Computed values

Crystal; Symmetry; Case; Theory; Remark; Result
TaN(10-11) surface reaction Ta(NH2)Br2* → Ta(NH)Br2* + H* (ε phase, N-terminated slab); -; -; harmonic transition-state theory on RPBE//rev-vdW-DF2; -; "log10 of the forward rate constant in s⁻¹ at 200 °C 2.0; log10 of the forward rate constant in s⁻¹ at 300 °C 3.9; log10 of the forward rate constant in s⁻¹ at 400 °C 5.2; log10 of the reverse rate constant in s⁻¹ at 300 °C, per site at unit coverages -9.0"
anatase TiO2 co-doped with 2 Sc and 1 W on Ti sites per 8 formula units; -; lowest-energy config. found, stress σ = 0; r²SCAN+rVV10; "this method missed its lab check; these methods wrongly put other TiO2 phases below rutile"; energy with the rutile phase taken as zero 10.0 meV per formula unit
α-quartz silicon(IV) oxide; P3221; vacancy–hydrogen complex (V_Si–H_i), charge 0, spin 1/2, about C1 symmetry, nucleus: O with 1 O at 1.33 Å and 1 Si at 1.71 Å, part of the defect, 1.33 Å from the atom with the most spin; DFT-HSE06; -; "smallest-magnitude principal value of the ¹⁷O hyperfine tensor 21.6 MHz; ¹⁷O A-tensor eigenvalue of intermediate magnitude 25.8 MHz; principal component of A(¹⁷O) with the largest absolute value -124 MHz; core-polarization contribution to the ¹⁷O isotropic hyperfine coupling constant 38.0 MHz"
polar orthorhombic zirconium(IV) oxide; -; rhodium-on-zirconium substitution (Rh_Zr); DD-RSH-CAM; -; "d_min(Rh–O), q = +3 1.89 angstrom; Rh displacement from the ideal lattice site, charge state +3 0.21 angstrom; d_min(Rh–O), q = +2 1.86 angstrom; Rh displacement from the ideal lattice site, charge state +2 0.39 angstrom; d_min(Rh–O), q = +1 1.86 angstrom; Rh displacement from the ideal lattice site, charge state +1 0.35 angstrom"
cobalt metal; P63/mmc; V at an Co lattice site, (0001)⟨11-20⟩ edge dislocation,, Burgers vector b = 1/3⟨11-20⟩, dislocation line ∥ ⟨1-100⟩, glide plane (0001), defect spacing along the line 8.7 Å; RPBE; -; "V nearest-neighbour distance at the dislocation core 2.48 angstrom; Löwdin Q(V), core site 0.18 e; m_Hirshfeld(V) at the dislocation core 1.44 μ_B; core-centre distance of the minimum-energy site 4.3 angstrom; percentage excess in Voronoi volume at its preferred site in the pristine core 6.7 %"
pair of neutral P and Cr atoms in vacuum; -; energetically most favorable electronic state identified; scalar-relativistic r²SCAN; -; "ΔE from the lowest to the next-lowest electronic configuration found at R = 1 Å 0.20 eV; ΔE from the lowest to the next-lowest electronic configuration found at R = 1.1 Å 0.04 eV; ΔE from the lowest to the next-lowest electronic configuration found at R = 1.2 Å 0.01 eV; ΔE from the lowest to the next-lowest electronic configuration found at R = 1.3 Å 0.24 eV; ΔE from the lowest to the next-lowest electronic configuration found at R = 1.4 Å 0.86 eV"
entrance-channel complex of the gas-phase AlCl3 + AlH(CH3)2 → AlHCl2 + Al(CH3)2Cl exchange reaction; -; multiplicity = 1; ωB97X-D3(BJ); -; "molar entropy at 298 K and 1 bar referenced to the isolated reactants -178.5 J/(mol K); length of the additional Al–Al bond between the two reactants 2.76 angstrom; Mayer bond index of the additional Al–Al bond between the reactant fragments 0.15; r_Al–C (extra reactant–reactant bond) 2.05 angstrom; Mayer bond order of the additional Al–C bond between the two reactants 0.72; net charge of the first reactant fragment from Hirshfeld population analysis -0.09 e"
S at the Σ13 symmetric tilt grain boundary of bcc Mo with boundary plane (510) and tilt axis [001]; -; solute coverage of one atom per 0.76 nm²; RPBE; the same calculation in r2SCAN missed its lab check; segregation energy at the preferred site with respect to the substitutional position in bulk Mo (negative = exothermic) -2.63 eV
an isolated pair of neutral Rh and Sb atoms; -; lowest electronic state found, relative to the separate atoms; scalar-relativistic PBE0; not checked against measurements; "E_int at R = 0.35 Å 8780.5 eV; E_int at R = 0.4 Å 6051.5 eV; E_int at R = 0.45 Å 4368.4 eV; E_int at R = 0.5 Å 3251.5 eV; E_int at R = 0.6 Å 1854.9 eV; E_int at R = 0.7 Å 1063.0 eV"
nitrogen substituting for oxygen in amorphous indium gallium zinc oxide (In:Ga:Zn = 1:1:4); -; where the host O had one 1.82 Å bond to Ga and two bonds to Zn of 1.90 and 1.94 Å; DFT-r2SCAN; "a learned potential made the glass; not checked against measurements, and a related check on crystals missed; the RPA puts such levels lower in energy; one site in one model"; transition level (+1/−1) below Ec 0.54 eV
gas-phase dissociative ionization e⁻ + SiMe2(SH) → SiMe2⁺ + SH + 2 e⁻; -; -; r²SCAN-D4//ωB97X-D3(BJ); not checked against measurements; thermodynamic threshold energy at 0 K 10.61 eV
YAG (Y3Al5O12); Ia-3d; Ni on Al's site, on the 16a site with 6 O neighbours at a mean 1.92 Å; DFT-r2SCAN; -; "unpaired-electron count n_unp at a net charge of +1 0.0; unpaired-electron count n_unp at a net charge of 0 1; unpaired-electron count n_unp at a net charge of -1 2; Ni local moment for q = 0 (PAW sphere) 0.87 μ_B; Ni local moment for q = -1 (PAW sphere) 1.67 μ_B"